DFT results

thallium uranium selenide Tl₄USe₄ (space group C2/m) by r2SCAN+rVV10 => effective valence band density of states (300 K) 3.3e+20 cm^-3, energy offset ΔE to the next same-spin valence band 0.24 eV, energy separation between the spin-up and spin-down valence-band maxima 0.62 eV
cesium calcium plutonium oxide Cs₂CaPu₃O₁₂ (space group P1̄) by r²SCAN => effective valence band density of states (300 K) 4.4e+20 cm^-3, energy offset ΔE to the next same-spin valence band 0.60 eV, energy separation between the spin-up and spin-down valence-band maxima 0.74 eV
calcium copper fluoride Ca₂CuF₆ (space group P4₂/mnm) by r²SCAN => effective valence band density of states (300 K) 3.2e+21 cm^-3, energy offset ΔE to the next same-spin valence band 0.00 eV, energy separation between the spin-up and spin-down valence-band maxima 0.72 eV
MnO₂ (manganese dioxide) (space group R3̄m) by r2SCAN+U+rVV10 => effective valence band density of states (300 K) 1.2e+21 cm^-3, energy offset ΔE to the next same-spin valence band 0.48 eV, energy separation between the spin-up and spin-down valence-band maxima 0.17 eV
CaNiO₅As (space group P2₁2₁2₁) by r2SCAN+U => effective valence band density of states (300 K) 4.9e+20 cm^-3, energy offset ΔE to the next same-spin valence band 0.00 eV, energy separation between the spin-up and spin-down valence-band maxima 0.10 eV
C₂₄H₁₆Cl₂CuN₂O₄ (space group P1̄) by r2SCAN+rVV10 => effective valence band density of states (300 K) 9.8e+20 cm^-3, energy offset ΔE to the next same-spin valence band 0.57 eV, energy separation between the spin-up and spin-down valence-band maxima 0.49 eV
potassium manganese titanium selenide KMnTiSe₃ (space group P1̄) by r²SCAN => effective valence band density of states (300 K) 3.5e+20 cm^-3, energy offset ΔE to the next same-spin valence band 0.04 eV, energy separation between the spin-up and spin-down valence-band maxima 0.09 eV
MnBPO₆H₂ (space group P3₁21) by r2SCAN+U => effective valence band density of states (300 K) 8.7e+20 cm^-3, energy offset ΔE to the next same-spin valence band 0.00 eV, energy separation between the spin-up and spin-down valence-band maxima 0.14 eV
sodium indium vanadium chloride Na₃In₃VCl₈ (space group R3̄m) by r2SCAN+U+rVV10 => effective valence band density of states (300 K) 6.8e+20 cm^-3, energy offset ΔE to the next same-spin valence band 0.00 eV, energy separation between the spin-up and spin-down valence-band maxima 0.94 eV
C17H15N2O2 (space group Cc) by r2SCAN+rVV10 => effective valence band density of states (300 K) 2.7e+20 cm^-3, energy offset ΔE to the next same-spin valence band 0.00 eV, energy separation between the spin-up and spin-down valence-band maxima 0.92 eV
SnMnLaSrO₆ (space group P1) by r2SCAN+U => effective valence band density of states (300 K) 1.8e+19 cm^-3, energy offset ΔE to the next same-spin valence band 0.40 eV, energy separation between the spin-up and spin-down valence-band maxima 1.45 eV
tripod kagome Mg₂Gd₃Sb₃O₁₄ by r²SCAN => effective valence band density of states (300 K) 7.1e+19 cm^-3, energy offset ΔE to the next same-spin valence band 0.11 eV, energy separation between the spin-up and spin-down valence-band maxima 0.09 eV
thallium osmium tantalum oxide TlOsTaO₆ (space group Cm) by r²SCAN => effective valence band density of states (300 K) 1.8e+20 cm^-3, energy offset ΔE to the next same-spin valence band 0.08 eV, energy separation between the spin-up and spin-down valence-band maxima 0.05 eV
zinc protactinium chloride ZnPaCl₆ (space group C2/m) by r2SCAN+rVV10 => effective valence band density of states (300 K) 2.6e+21 cm^-3, energy offset ΔE to the next same-spin valence band 2.68 eV, energy separation between the spin-up and spin-down valence-band maxima 2.72 eV
SnCrGeO₆ (space group P4₂nm) by r2SCAN+U => effective valence band density of states (300 K) 9.6e+19 cm^-3, energy offset ΔE to the next same-spin valence band 0.00 eV, energy separation between the spin-up and spin-down valence-band maxima 0.22 eV
rubidium indium neptunium iodide RbIn₂NpI₆ (space group R3) by r2SCAN+rVV10 => effective valence band density of states (300 K) 1e+19 cm^-3, energy offset ΔE to the next same-spin valence band 0.11 eV, energy separation between the spin-up and spin-down valence-band maxima 0.19 eV